With non-spin-polarized r²SCAN+rVV10//rev-vdW-DF2, we obtain for the reaction RuO(dmpd)* → Ru(dmpd)* + O* on Ru(10-11) (dmpd: 2,4-dimethylpentadienyl) (remark: the same calculation in rev-vdW-DF2 missed its lab check; these minima needn't be the lowest) a forward reaction barrier relative to the local minimum directly before the TS of 0.043 eV and a reverse barrier from the local minimum just after the transition state of 0.157 eV.